r2SCAN molecular dynamics gives the recoil ejection of F from the surface of initially bare amorphous InGaZnO4, then modified (added HF: 3.4 per nm²) (kick along the outward normal to the F atom, which has 1 F-In bond to the surface and lies 0.90 Å below the highest atom, 1.16 nm² cell at 0 K) (remark: not checked against measurements; the fragment may still share charge with the slab where its flight was stopped; a learned potential made the glass) an estimated outward translational energy of the desorbed F atom after a recoil of 6.529 eV of 0.34 eV.

ωB97M-V/SMD//B3LYP-D4 predicts that the second transition state for Si–N bond cleavage in the SiCN cluster model SiF₃-N(CH₃)SiH₃ by HF and H₃O⁺ in aqueous solution (3 further explicit waters, etchant at 1 mol/L, its parts already together, associative path; at this point: H transfer) has a Si-N Wiberg bond order (bond to the leaving group) of 0.65, an IAO partial charge of the central Si of 2.02 e and an IAO atomic charge on the departing N atom of -0.96 e.

r²SCAN gives a fluorine-on-oxygen substitution next to a silicon-on-lanthanum substitution (F_O–Si_La) in A-type La₂O₃ (charge 0, on the O site with 4 La at 2.37 to 2.45 Å, atom: O with 1 Si at 1.72 Å and 3 La at 2.51 to 2.75 Å, 1.7 Å from the defect) a QTAIM atomic charge of O in the ground state of -1.55 e and a defect-induced change in the Bader charge on oxygen of -0.19 e.

HSE predicts that a palladium interstitial defect (Pdᵢ) in corundum-type Ga₂O₃ (remark: a further charge may be stable; a lower state may be missing; this method missed its lab check) has a minimum stable charge state of 0.00 e.

r2SCAN+rVV10 predicts that the reaction Si-CH3 + HBr → Si-Br + CH4 of one molecule with one Si-CH3 bond in Si₂₂C₂₂O₃₃H₆₆ supercell representing low-k OSG (SiCOH) with one terminal methyl per Si (single typical bond, r = 1.84 Å, target Si (O 1.62, O 1.63, O 1.63, C 1.84 Å), departing C (3 H, 1 Si, at 111°, 111°, 111° to the bond)) (remark: this method missed its lab check on reaction energies; the glass is a bond-switching model) has a Δ_rG at 25 °C and gas partial pressures of 1 bar each, with the by-product released as a gas of -0.91 eV, a Δ_rG at 400 °C and gas partial pressures of 1 bar each, with the by-product released as a gas of -0.87 eV and a Δ_rG at 900 °C and gas partial pressures of 1 bar each, with the by-product released as a gas of -0.78 eV.

rev-vdW-DF2 predicts that PH₃ on the bare rhenium (0001) surface (coverage 0.95 per nm², reacted: split into PH (on Re) and 2 × H (on Re), 2 P-H bonds opened) (remark: the same calculation in r2SCAN+rVV10 missed its lab check; other products may be lower) has a ΔE_ads, reactive, from the gas phase (exothermic < 0) of -3.38 eV.

PBE0-D3(BJ)/SMD//B3LYP-D4 predicts that the aqueous cleavage of the Ge-Ge bond of GeH2-Ge on an edge of a ten-atom cage cut from germanium and capped with H, as on a (100) face (a cluster model of germanium) by HF (3 extra explicit H2O, [etchant] = 1 M, direct route, no adduct) (remark: this method missed its lab check; the change with temperature is unreliable; ωB97M-V's barriers for Ge and SiGe are far above those from measured etch rates) has a decadic logarithm of the Eyring–Polanyi rate per bond in s⁻¹ at 80 °C with etchant at 1 mol dm⁻³ of -13.3.

DD-r2SCAN predicts that a carbon-on-oxygen substitution next to a sulfur-on-oxygen substitution (C_O–S_O) in monoclinic HfO₂ (lowest-energy configuration for each charge state) (remark: not checked against measurements) has a relaxation volume for q = -2, E_F at the VBM of 13.4 Å^3, a relaxation volume ΔV_rel of the -2 charge state, Fermi energy at the conduction band edge of 10.9 Å^3, a gradient of formation energy against tensile biaxial strain, (001) plane, charge -2, p-type limit (E_F at VBM) of -425 meV/% and a dE_f/dε (uniaxial stress ∥ [100], tensile ε > 0, q = -2, E_F = E_VBM) of -154 meV/%.

r²SCAN predicts that Sn-doped Si₃Ge (P-4m2, 0.521% of Si sites substituted, 1.9×10²⁰ cm⁻³) (long-range-ordered alloy, q = 0 dopant with periodic images, nearest neighbors 2 Si and 2 Ge, r2SCAN lattice of the undoped host, site point group mm2, no SOC) (remark: not checked against measurements; another form is close in energy, and other methods may prefer it) has an energy of the conduction-band valley at fractional position 0.33 along the Γ→Z line relative to the conduction-band minimum, undoped host of 0.189 eV and a Δ(E_valley − E_CBM) on doping for the conduction valley at fraction 0.33 from Γ toward Z of 0.001 eV.

PBEsol ΔSCF on r2SCAN+rVV10 geometries gives a C atom (in a molecule with no bond to the surface; bonded to 3 H and Pt; one of 3 alike) of intact adsorbed Pt(MeCp)Me3 on amorphous Al2O3 with 7.2 OH per nm² (coverage 0.90 per nm²) (remark: not checked against measurements; one small patch, and a learned potential made the glass; the surface is metastable, as it has a lower form) a core-level C 1s binding-energy shift (relative to C bonded to 3 H and Pt in gaseous Pt(MeCp)Me3) of -0.61 eV.

HSE06 on r2SCAN geometries predicts that a Ga atom (bonded to 4 O at 1.83 to 1.87 Å) in amorphous In-Ga oxide (In:Ga = 1:2) (defect-free, quenched sample 8) (remark: such values missed their lab check; a learned potential made the glass) has a NQCC C_Q for Ga-71 of -12.7 MHz.

harmonic transition-state theory on optB88-vdW//rev-vdW-DF2 gives the reaction Ru(cymene)(chd)* + O* → Ru(cyclo[C(C(CH3)2)CHCHC(CH3)CHCH])(chd)* + OH* on Ru(0001) precovered with 5.0 O per nm² (1.59 nm² cell, chd: 1,3-cyclohexadiene, cymene: p-cymene) (remark: the same calculation in rev-vdW-DF2 missed its lab check on clean surfaces' barriers; may be too fast, as any rise to the separated fragments isn't counted) a log10 k_fwd (s⁻¹ per site, unit coverages) at 200 °C of -5.1, a log10 k_fwd (s⁻¹ per site, unit coverages) at 300 °C of -1.9 and a log10 k_fwd (s⁻¹ per site, unit coverages) at 400 °C of 0.4.

harmonic transition-state theory on optB88-vdW//rev-vdW-DF2 predicts that the reaction Sc(cyclo[C(CH2)CHCHCHCH])(MeCp)2* → Sc(MeCp)2* + cyclo[C(CH2)CHCHCHCH]* on Sc/Si-terminated ScSi(010) (axes c < a < b) (remark: the same calculation in rev-vdW-DF2 missed its lab check on barriers; an adsorbate's ring lies on the surface, and has nearly left its metal) has a log10 of the forward rate constant in s⁻¹ at 200 °C of 9.7, a log10 of the forward rate constant in s⁻¹ at 300 °C of 10.4 and a log10 of the forward rate constant in s⁻¹ at 400 °C of 10.9.

r2SCAN on PBEsol geometries predicts that randomly distributed substitutional Ir on Cu sites in Al₂Cu (I4/mcm) (Cu-site fraction 9%, overall site fraction 2.9/100) has an approx. Cu share of PDOS(E_F) of 48 %, an approx. Al share of PDOS(E_F) of 42 % and an approx. Ir share of PDOS(E_F) of 10 %.

r2SCAN ΔSCF on r2SCAN+rVV10 geometries gives a surface O atom (bonded to Si, and to V of the adsorbate; 0.4 Å below the adsorbate-free surface's top heavy atom) beside the adsorbed product of the step O-VO(OiPr)2* + H2O → O-VO(OH)(OiPr)* + iPrOH (earlier: VO(OiPr)3 binds at O-H and loses OiPr as iPrOH) on SiO₂(101) (α-cristobalite, single SiOH: 4.9 nm⁻²) (at a coverage of 0.61/nm²) (remark: its lab check passed, but had no case like this; the product may have lower forms) an E_B(O 1s) (adsorbate-free surface E_vac = 0, calibrated to one experimental line) of 537.22 eV, an O 1s core-level shift with respect to the substrate line of -0.75 eV, an O 1s initial-state shift vs. the substrate line of 0.09 eV and an O 1s final-state shift vs. the substrate line of -0.84 eV.

RPBE//rev-vdW-DF2 predicts that the surface reaction Ni(tmeda)Cl₂(a) + AlH₂(a) → Ni(tmeda)Cl(a) + AlH₂Cl(a) on a slab of Al-terminated Ni₂Al₃(101̄1) (tmeda: tetramethylethylenediamine) (remark: this method puts whole depositions too far uphill) has a reaction energy at infinite separation of the adsorbed species of -0.73 eV.

r²SCAN gives dissolved Fe in HfC (Fm-3m) (rich limits set by the pure elements or spontaneous vacancies, ignoring other compounds) (remark: this method missed its lab check; this route is in doubt) a Q (V_Hf mechanism, equilibrium, Hf-rich, from the most stable site) of 11.57 eV and a C-rich equilibrium activation enthalpy of diffusion via V_Hf, with its most stable site as the zero of energy of 10.12 eV.

HSE06 ΔSCF on r2SCAN+rVV10 geometries predicts that a C atom (in C2H6N; bonded to 3 H and N; one of 2 alike) of the adsorbed product of the step Ta(NMe2)5 → Ta(NMe2)4* + NMe2* on bare (101) surface of anatase TiO₂ (at a coverage of 0.86/nm²) (remark: its lab check passed, but had no case like this; the product may have lower forms) has an E_B(C 1s) (adsorbate-free surface E_vac = 0, calibrated to one experimental line) of 290.64 eV.

ωB97X-D3(BJ) predicts that gaseous YCp2(SiH3)⁺ (doublet, rearranged, cation of: bis(cyclopentadienyl)(silyl)yttrium) has a zero-point vibrational energy (ZPVE) of 5.270 eV.

HISS gives Ga_As near the interface of pseudomorphic In₀.₅Ga₀.₅As on InP(001) (1.0 Å into the In0.5Ga0.5As from interface 1, at a site bonded to 1 Ga + 3 In, Fermi level at the VBM of In0.5Ga0.5As, against α-Ga and grey As) (remark: one site in one model; not converged with the cell's size; a hybrid's energy for a metal is a doubtful reference; not checked against measurements) a ΔE_f, charge state +2 of 2.70 eV, a ΔE_f, charge state +1 of 2.41 eV and a ΔE_f, charge state 0 of 2.40 eV.

HSE gives a scandium-on-silicon substitution next to a carbon vacancy defect (Sc_Si–Vac_C) in 4H-CSi (4H polytype, charge -2, spin 1/2, on the hexagonal site of C and the quasi-cubic site of Si, about Cs symmetry, nucleus: Si with 4 C at 1.85 to 1.89 Å, 5.25 Å from the atom with the most spin, mean of 2 alike) (remark: the isotropic part lacks core polarization) a ²⁹Si a_iso of -10.0 MHz and an anisotropic ²⁹Si hyperfine constant b (A∥ = a + 2b) of -1.06 MHz.

LAK on r2SCAN geometries gives a Ga atom (bonded to 4 O; to 5 O without the defect; 2.18 Å from the defect) at an O vacancy with one H 2.1 Å away (charge +1; as H on metal; the missing O was bonded to 3 Ga; the metals nearest to the vacant site are Ga at 1.9 Å, Ga at 2.2 Å, Ga at 2.4 Å, Zn at 2.6 Å and Zn at 2.7 Å) in amorphous GaZnO_x (Ga/Zn = 1/2) (remark: such values missed their lab check; a learned potential made the glass) a NQCC C_Q for Ga-71 of -12.5 MHz.

RPBE//rev-vdW-DF2 predicts that the bond-breaking step CH₃OH* → CH₂OH* + hydrogen adatom on iridium (111) with a preadsorbed CH₂CHCH₂ density of 2.9 nm⁻² (slab area 1.03 × 10⁻¹⁴ cm² per cell) has an E_TS − E(separately adsorbed products) of 0.63 eV and a transition-state energy relative to the gas-phase reactant of 1.40 eV.

binary-encounter-Bethe (BEB) theory on G0W0 levels//ωB97X-D3(BJ) gives gaseous BMe2(SiCl3) (name: dimethyl(trichlorosilyl)borane) (remark: not checked against measurements) a total electron-impact ionization cross section at 100 eV of 20.4 Å², a total electron-impact ionization cross section at 200 eV of 15.7 Å², a total electron-impact ionization cross section at 500 eV of 8.94 Å² and a total electron-impact ionization cross section at 1000 eV of 5.35 Å².

optB88-vdW//rev-vdW-DF2 predicts that the reaction Si₃H₈* → SiH₃SiH₂SiH₂* + H* on Ni/Si-terminated NiSi(111) precovered with 1.9 (EtCp) per nm² (slab area 1.54 × 10⁻¹⁴ cm² per cell) (remark: the same calculation in rev-vdW-DF2 missed its lab check on clean surfaces' barriers; a lower path, on which other bonds change too, may exist; the clean surface's value is doubtful; the clean surface's cell may differ in width) has a coverage-induced shift of the transition-state energy from its clean-surface value, both relative to the gas phase of 0.64 eV.

r2SCAN+rVV10 gives Mg,W co-doped antipolar orthorhombic Pbca Hf₀.₅Zr₀.₅O₂ with 3.12% Mg and 3.12% W on the cation sites (0 GPa, Hf₁₅Zr₁₅MgWO₆₄ quasirandom supercell, single configuration) a CN_eff(Mg) of 6.4, a mean bond length at Mg sites of 2.169 Å, a CN_eff(Hf) of 6.8, a mean bond length at Hf sites of 2.133 Å, a CN_eff(Zr) of 6.8 and a mean bond length at Zr sites of 2.143 Å.

rev-vdW-DF2 gives scission of surface-bound CHCHO into surface-bound HCO and CH on Rh(100) a d(C–C) at the saddle point for the bond being cleaved of 1.71 Å, a modulus of the imaginary harmonic frequency of the transition structure on a rigid slab of 404 cm-1, a net charge on the adsorbate at the saddle point (Bader partitioning) of -0.64 e and a zero-point energy correction to the forward activation energy of -0.12 eV.

DD-PBE0 on HSE06 geometries gives a germanium-on-zirconium substitution next to a germanium-on-zirconium substitution (Ge_Zr–Ge_Zr) in baddeleyite (O₂Zr) (charge -1, spin 1/2, about C1 symmetry, nucleus: O with 1 Ge at 1.84 Å and 2 Zr at 2.07 to 2.15 Å, 1.84 Å from the atom with the most spin) (remark: this charge is never the stable one) a ¹⁷O isotropic hyperfine coupling constant of -49.5 MHz, an anisotropic ¹⁷O hyperfine coupling constant b (A∥ = a + 2b) of -13.9 MHz, a quadrupolar coupling constant χ of oxygen-17 of -3.77 MHz and a spin density integrated over the atom's Voronoi cell of 0.081 electrons.

PBEsol on r2SCAN geometries predicts that the recoil ejection of Cl from the surface of (100) face of Si₀.₅Ge₀.₅, 2×1 reconstructed and covered with one hydrogen per dimer atom, after gaining 2.4 HCl units per square nanometer (topmost Cl, bonded to 1 surface Si atom, initial velocity along the outward normal, 1.22 nm² supercell, T = 0 K) (remark: not checked against measurements) has a frozen-geometry removal energy E_rem of neutral Cl of 4.69 eV.

LAK on r2SCAN geometries gives InSb (space group F-43m) doped with 2.3×10²⁰ cm⁻³ Cd occupying 1.56% of the In sublattice (without spin-orbit coupling, r2SCAN+rVV10 cell size and shape kept as before doping, periodically spaced neutral dopants) (remark: the same calculation in HSE06 missed its lab check) a ΔE_BM (pristine host, rigid-band model, equal hole density) of 0.270 eV, a conductivity effective mass of the undoped host with the same number of holes in the rigid-band model of 0.371 mₑ and an unscreened plasma energy E_p for an equal density of holes in the frozen band structure of the undoped crystal of 0.916 eV.

r²SCAN predicts that Li on Ga's site next to Sn on Ga's site in wurtzite GaN (P63mc) (charge -1, Cs symmetry, local vibrational mode: the 7th highest of 9, in a phonon gap) has a fractional contribution of the defect's lithium atom to the kinetic energy of the mode of 0.31, a mode kinetic energy fraction on N at 2.04 Å from the defect's Li of 0.15, a proportion of the vibrational mode's kinetic energy carried by an N neighbour 2.00 Å away from the Li of the defect (greater share of 2 such neighbours) of 0.11, a proportion of the vibrational mode's kinetic energy carried by an N neighbour 2.00 Å away from the Li of the defect (lesser share of 2 such neighbours) of 0.09, a mode kinetic energy fraction on N at 2.03 Å from the defect's Li of 0.03 and an inclination to the c axis of the motion of the lithium atom in the defect of 69 degrees.

r2SCAN+rVV10 gives wz-ZnO with La and compensating vacancies on 4.17% and 2.08% of the cation lattice sites, respectively (zero stress, single Zn₄₅La₂O₄₈ SQS, lowest-energy unconstrained switching path found, 48 f.u. reversed) (remark: not checked against measurements) a transition-state energy for polarization switching, relative to the initial polar state of 54.2 meV per formula unit.